Crystal	Space group	Case	Theory	Remark	Result
a-In–Ga–Zn–O with cation ratio In:Ga:Zn = 1:3:6	-	21 Ga atoms, melt-quench model no. 1, without defects	DFT-r2SCAN	not checked against measurements; a learned potential made the glass	mean initial-state Ga 1s binding-energy shift (of the 18 bonded to 4 O, relative to the mean of all) -0.01 eV; mean initial-state Ga 1s binding-energy shift (of the 3 bonded to 5 O, relative to the mean of all) 0.08 eV
loss of O⁻ from gaseous CrOBr2⁻ to give CrBr2	-	-	ωB97M-V//ωB97X-D3(BJ)	not checked against measurements; unsure, as CCSD(T) disagrees	dissociation energy at 0 K 6.05 eV
bare Mo(110) surface	-	reaction MoCl5 → MoCl4* + Cl* at a full inhibitor layer of 1-hexyne (bound by BuCCH → C6H9* + ½ H2; 5.9 per nm²), less one molecule per cell,, cell footprint 1.54 nm²	rev-vdW-DF2//r2SCAN+rVV10	not checked against measurements; from a constrained structure, not a true saddle; the inhibitors move aside, over an unknown barrier; the top may be a constrained point on the way into the layer	transition-state energy (relative to the separated reactants) -0.26 eV
hydrogen transfer from adsorbed CH2OH to the N-terminated ε-TaN(10-11) surface to form adsorbed CHOH	-	-	harmonic transition-state theory on optB88-vdW//rev-vdW-DF2	the same calculation in rev-vdW-DF2 missed its lab check on barriers	log10 of the forward rate constant in s⁻¹ (200 °C) 5.1; log10 of the forward rate constant in s⁻¹ (300 °C) 6.4; log10 of the forward rate constant in s⁻¹ (400 °C) 7.4; log10 of the backward rate constant in s⁻¹ (300 °C, per site at unit coverages) 0.7
Te1 Zr3	I-4	r2SCAN-relaxed structure	r2SCAN+SOC	-	ballistic conductance per area (across the (001) plane) 0.148 ×10¹⁵ S/m²; ballistic conductance per area (across the (100) plane) 0.179 ×10¹⁵ S/m²; ballistic conductance per area (across the (110) plane) 0.184 ×10¹⁵ S/m²; ballistic conductance per area (across the (101) plane) 0.160 ×10¹⁵ S/m²; ballistic conductance per area (across the (111) plane) 0.167 ×10¹⁵ S/m²
the reaction NH2N* → NH2* + N* on Ru(10-15)	-	-	harmonic transition-state theory on r2SCAN+rVV10//rev-vdW-DF2	the same calculation in rev-vdW-DF2 missed its lab check on barriers	log10 of the forward rate constant in s⁻¹ (200 °C) 10.6; log10 of the forward rate constant in s⁻¹ (300 °C) 11.0; log10 of the forward rate constant in s⁻¹ (400 °C) 11.3; log10 of the backward rate constant in s⁻¹ (300 °C, per site at unit coverages) -8.5
cubic AlAs	-	La substituting for Al (La_Al), electrically neutral	HSE06 (partly with r2SCAN force constants) + T-matrix and Boltzmann transport	the same calculation in r2SCAN missed its lab check; from a small supercell, whose images affect the defect strongly	threshold defect concentration (lowering the lattice thermal conductivity at 300 K by 10%) 1.7e+18 cm⁻³; threshold defect concentration (lowering the lattice thermal conductivity at 300 K by 50%) 2.4e+19 cm⁻³
β-Si3N4	-	O substituting for N (O_N), charge -2, spin 1/2, on the N site with 3 Si at a mean 1.74 Å, about C1 symmetry, nucleus: Si with 4 N at 1.71 to 1.74 Å, 5.1 Å from the atom with the most spin	DD-PBE0 on HSE06 geometries	this charge is never the stable one; the isotropic part lacks core polarization	isotropic ²⁹Si hyperfine coupling a -29.2 MHz; axial ²⁹Si hyperfine coupling b (A∥ = a + 2b) -1.55 MHz
H interstitial inside the layer of free-standing monolayer 2H-WS2	-	-	DFT-HSE06	-	most stable charge with Fermi level in mid gap 1 e; highest stable charge 1 e; lowest stable charge 0.00 e
otherwise hydrogen-covered silicon (001)-(2×1) surface	-	reaction SiH2CH3* + H* → SiH2* + CH4(g) (elimination from an adsorbed fragment; the group's CH3 leaves with the other site's H) at the two atoms of one dimer (Si-SiH2CH3 and Si-H), cell cross-section 2.36 nm² parallel to the surface	ωB97M-V//r2SCAN+rVV10	not checked against measurements; may be too high, as the path was followed without spin	activation barrier 3.06 eV
gas-phase reaction ZrCl3(OEt) → ZrHCl3 + MeCHO	-	-	transition-state theory on r2SCAN-D4//PBE0-D3(BJ)	not checked against measurements; the saddle lies below the separated products	log10 of the high-pressure rate constant in s⁻¹ (200 °C) -11.8; log10 of the high-pressure rate constant in s⁻¹ (300 °C) -6.4; log10 of the high-pressure rate constant in s⁻¹ (400 °C) -3.3
aqueous conversion of [Ru(C2H6NO)(H2O)4]²⁺ (octahedral, doublet, ligand bound by 1 alcohol O and 1 amine N) to [Ru(C2H7NO)(OH)(H2O)4]²⁺ (octahedral, doublet, ligand bound by 1 amine N, protonated at alcohol O)	-	balanced by liquid water; ligand, in any protonation state: ethanolamine	LC-ωPBE-D3(BJ)/SMD//B3LYP-D4 with no outer waters	not checked against measurements	standard Gibbs energy change at 25 °C 27.9 kJ/mol
Al1 Sb1	F-43m	As substituting for Al (As_Al), electrically neutral, 1x10^20 defects/cc	HSE06 (partly with r2SCAN force constants) + T-matrix and Boltzmann transport	the same calculation in r2SCAN missed its lab check; from a small supercell, whose images affect the defect strongly	mean phonon-defect scattering rate (0.5 THz) 0.46 ns⁻¹; mean phonon-defect scattering rate (1 THz) 17 ns⁻¹; mean phonon-defect scattering rate (1.5 THz) 180 ns⁻¹; mean phonon-defect scattering rate (2 THz) 82 ns⁻¹; mean phonon-defect scattering rate (3 THz) 49 ns⁻¹
amorphous indium gallium oxide with an atomic In:Ga ratio of 1:2	-	Ga atom (with a share of the trapped electrons; neighbours O at 1.87, 1.90 and 1.97 Å; nearest metal In at 2.75 Å; 1.62 Å from the defect) at an O vacancy (charge 0; the missing O was bonded to 2 In and 1 Ga; nearest metals Ga at 1.6 Å, In at 1.9 Å, In at 2.4 Å, Ga at 3.0 Å and Ga at 3.4 Å)	LAK on r2SCAN geometries	such values missed their lab check; a learned potential made the glass	quadrupole coupling C_Q of ⁷¹Ga 23.2 MHz; field-gradient asymmetry η 0.70
acid hydrolysis of the Si-O bond in Si(OH)3-OB(OH)2 (a borosilicate glass cluster model) with H3O⁺ in aqueous solution	-	3 additional explicit H₂O, etchant at 1 mol L⁻¹, associative reaction path	PBE0-D3(BJ)/SMD//B3LYP-D4	this method missed its lab check; the change with temperature is unreliable; probably too high, as the hydronium must stay beside the bond	log10 of the Eyring rate per bond in s⁻¹ (80 °C, 1 mol/L of etchant) -1.2; log10 of the Eyring rate per bond in s⁻¹ (160 °C, 1 mol/L of etchant) -0.5
an isolated pair of neutral I and Xe atoms	-	lowest electronic state found, classical scattering by the repulsive part of the potential, by centre-of-mass energy	scalar-relativistic MP2	not checked against measurements	momentum-transfer cross section (at 100 eV) 6.59 Å²; momentum-transfer cross section (at 300 eV) 4.03 Å²
Al1 Hf1	Cmcm	at stoichiometry	RPBE + transition-state theory with r2SCAN vibrations	the same calculation in r2SCAN missed its lab check on diffusion in compounds; a lower path may exist	Arrhenius activation energy at 300 °C of the net-transport (not tracer) diffusivity of Hf (along b) 4.65 eV; log10 of the net-transport (not tracer) diffusivity of Hf in cm²/s at 100 °C (along b) -62.7; log10 of the net-transport (not tracer) diffusivity of Hf in cm²/s at 300 °C (along b) -40.8; log10 of the net-transport (not tracer) diffusivity of Hf in cm²/s at 400 °C (along b) -34.8
Ge	Fd-3m	Al on Ge's site at the 30° Shockley partial, Burgers vector 1/6⟨112⟩, line along ⟨110⟩, glide plane (111), core structure: glide set, with its core atoms paired along the line, one defect per 16.1 Å of line	DFT-r2SCAN	this method missed its lab check in Si	binding energy to the dislocation (positive if they attract, Fermi level 0.09 eV above the valence band) 0.22 eV; binding energy to the dislocation (positive if they attract, Fermi level 0.23 eV above the valence band) 0.22 eV
dissociation of adsorbed Mo(NH2)F into adsorbed Mo(NH2) and F on Mo/N-terminated β-Mo2N(001)	-	-	RPBE//rev-vdW-DF2	this method puts whole depositions too far uphill	reaction energy (each species adsorbed separately) 0.80 eV
the gas-phase protolysis Mo(CH2CHCH2)Cp(CO)2 + CH3OH → Mo(CH2CHCH2)(CH3O)(CO)2 + CpH	-	-	ωB97M-V//ωB97X-D3(BJ)	this method missed its lab check on activation energies; the saddle lies below the separated products; part of the path wasn't followed, so the barrier may be higher	activation enthalpy at 298 K (from separated reactants, singlet path) 150.4 kJ/mol
Cu	Fm-3m	P at an interstitial site (P_i), P2 partial pressure of 1 bar, provided no compound precipitates	r2SCAN+rVV10 on rescaled r2SCAN geometries	not checked against measurements	log10 of the solubility in P atoms per host atom (100 °C) -23.4; log10 of the solubility in P atoms per host atom (400 °C) -14.6; log10 of the solubility in P atoms per host atom (800 °C) -10.5
clean Si0.5Ge0.5(100) with the p(2×2) buckled-dimer reconstruction	-	one impact of a neutral 25 eV Ar atom, incident along the normal, aimed at a point 0.1 Å from the highest Si atom, on a line that passes 0.10 Å from Si 0.9 Å below the top and 1.97 Å from Ge 3.1 Å below the top, slab at 0 K, at the moment of the greatest force on the projectile	HSE06 on r2SCAN geometries	not checked against measurements; one trajectory, not a mean	potential energy (relative to the slab at rest and the projectile far away) 12.56 eV
amorphous HfO2 with a surface OH density of 6.7 nm⁻²	-	surface O atom (bonded to H and Hf, and to Zr of the adsorbate; donating an H bond to O; level with the adsorbate-free surface's top heavy atom) beside intact adsorbed Zr(NMe2)4, adsorbed at an areal density of 0.84/nm²	HSE06 ΔSCF on r2SCAN+rVV10 geometries	its lab check passed, but had no case like this; one small patch, and a learned potential made the glass; at best metastable, as a reacted form is lower; a bond of the surface opens	core-level O 1s binding energy (from the vacuum level of the adsorbate-free surface, calibrated to one measured line) 535.40 eV; core-level O 1s binding-energy shift (relative to the substrate's own line) 1.05 eV
amorphous indium zinc oxide with an atomic In:Zn ratio of 1:3	-	O atom (bonded to 4 Zn; 3.78 Å from the defect) at interstitial H (charge -1; as a hydroxyl; nearest metals In at 2.3 Å, Zn at 2.4 Å, Zn at 2.6 Å, In at 2.7 Å and Zn at 2.7 Å)	DFT-r2SCAN	not checked against measurements; a learned potential made the glass; it may ionize in a larger cell; metals trap two of the electrons, and in HSE06 such forms are almost never as stable as charge +1; without the cell's charged background, about 0.2 eV higher per unit of positive charge; with the core hole its sign may differ	initial-state O 1s binding-energy shift (relative to its element's mean in the defect-free film) 0.09 eV; initial-state O 1s binding-energy shift (relative to the same atom without the defect) 0.17 eV